DFT results

We ran HSE06+D3 on CdAlSbTe in R3m and found that its E_f is -0.31 eV atom⁻¹. We ran r2SCAN+rVV10 on NbMo3 in Fm-3m and found that its E_f is -0.09 eV atom⁻¹. We ran vdW-DF-cx on Al2SeS in P3m1 and found that its E_f is -0.53 eV atom⁻¹. When dihafnium sulfide (Hf2S) in P6_3/mmc is calculated with optB86b-vdW, the E_f is -1.10 eV atom⁻¹.